Computed values

1. monoclinic strontium hafnium selenide (Sr<sub>2</sub>HfSe<sub>4</sub>) [No. 11]: SOGGA11-X calculated energy gap 4.71 eV
2. BaCoTe₂O₈ [C2/m], (100)-oriented surface, 8.5 Å film: HSE06 calculated energy gap 2.47 eV
3. TiVZn4 [P4/mmm], (110) surface, 3.8 Å film: WC calculated energy gap 0.00 eV
4. tantalum ruthenium silicide (TaRu<sub>5</sub>Si<sub>4</sub>), slab cut parallel to the (101) plane, ~9 Å thick, indexed on the ordered crystal's axes: HSE06 calculated energy gap 0.00 eV